TiN(111) bearing a full monolayer of O on the next N sites, one third of them capped with H, vs. amorphous HfO2 at 6.7 OH/nm², initial uptake of MoO2Cl2 after the inhibitor (dimethylamino)trimethylsilane (100 Pa; a layer with a one-molecule gap in each cell wherever it stays), precursor at 10 Pa / transition-state theory on r²SCAN+rVV10 (no better than guessing on published processes) (remark: this method missed its lab check on sticking probabilities; first steps on ideal surfaces, not a film's selectivity; one patch of a glass that a learned potential made; the limits are for a further step that takes 1 s or no time; this approach missed its lab check on selectivity; uptake on oxidised TiN is rough) / lower-bound log₁₀ uptake-rate ratio, oxidised TiN/HfO2, at 250 °C: -1.5 / upper estimate of the log10 relative uptake rate, surface-oxidized TiN versus HfO2, at 250 °C: 0.0